Simulation summary

r2SCAN gives AuRb4O4(112) (space group I4/m) a surface energy γ of 0.31 J m⁻².

r2SCAN predicts that the (110) surface of CuBe2GaTe4 (space group I-4) (remark: may be polar) has a surface energy γ of 0.46 J m⁻².

r²SCAN+rVV10 gives the (010) surface of CsSCN (space group Pnma) a surface energy γ of 0.19 J m⁻².

r²SCAN+rVV10 predicts that In3AsTe3(001) (space group Cm) (remark: may be polar) has a surface energy γ of 0.50 J m⁻².

r2SCAN gives Be3BaO4(10-12) (space group P-62c) a surface energy γ of 1.25 J m⁻².

r2SCAN predicts that V8Y7PrO32(102) (space group I-4) has a surface energy γ of 1.04 J m⁻².

r²SCAN+rVV10 predicts that the (010) surface of Al(SH)S (space group Cmc21) has a surface energy γ of 0.11 J m⁻².

r²SCAN+rVV10 predicts that SbTeSe3(011) (space group P21/m) (remark: perhaps lowered by a distortion) has a surface energy γ of 0.18 J m⁻².